Computed values

formula & space group & theory & result \\
\hline
Y6IrI10 & P-1, triclinic & r2SCAN+rVV10 & magnetisation 0.019 T \\
Cd2SiTe4 & I-42m, tetragonal & hybrid DFT (HSE06) & calculated least direct gap 2.44 eV; calculated band gap with spin-orbit coupling 2.13 eV; calculated least direct gap with spin-orbit coupling 2.14 eV \\